Calculated properties

GGA-PBEsol predicts that the band of the bend of OH bonded to Hf and Si (mixed with the bend of OH bonded to Si; motion of the slab's own bonds; 2 modes per cell) at the reacting site before the step Hf-O-H* + SiH3(NiPr2) → Hf-O-SiH3* + HNiPr2 (earlier: HfCl4 binds at O-H and loses Cl as HCl, then H2O replaces the grafted group's Cl with OH, releasing HCl (three times)) on α-cristobalite SiO2(101) surface with 4.9 single silanol groups per nm² (computational cell 1.6 nm² in area) (remark: such values missed their lab check in r2SCAN+rVV10) has a harmonic wavenumber (intensity-weighted mean) of 973 cm-1.